Computed values

Ta3Cr8Al (P3m1) was studied in DFT (r2SCAN), where its imaginary part of the interband dielectric function at 0.5 eV equals 72, its imaginary part of the interband dielectric function at 0.75 eV equals 56, its imaginary part of the interband dielectric function at 1 eV equals 54, its imaginary part of the interband dielectric function at 1.25 eV equals 43, its imaginary part of the interband dielectric function at 1.5 eV equals 37 and its imaginary part of the interband dielectric function at 2 eV equals 35.